DFT results

BaSrMnTeO6 [F-43m]; HSE06 hybrid DFT (remark: not the ground state; doubtful: the cell and its end members may not have kept one structure); mixing enthalpy with respect to Fm-3m Ba2MnTeO6 and Fm-3m Sr2MnTeO6: 5.422 meV per atom